- surface reaction SiH_ad → H_ad + Si_ad on Mo(110) in the presence of 10.7 preadsorbed O per nm², 1.12 nm² of surface per periodic cell: harmonic transition-state theory on r²SCAN+rVV10//rev-vdW-DF2 (remark: the same calculation in rev-vdW-DF2 missed its lab check on clean surfaces' barriers; the layer rearranges into a lower form than its reference; the layer has a lower arrangement that the search missed; the barrier may be far too high, as the path may not begin at the reactant's lowest pose; the layer rearranges into a higher form than its reference, and a lower one may exist; the saddle is mainly another motion than the bond's breaking) log₁₀(k_−1/s⁻¹), reverse step, per site with θ = 1 for each reacting adsorbate, T = 300 °C 9.3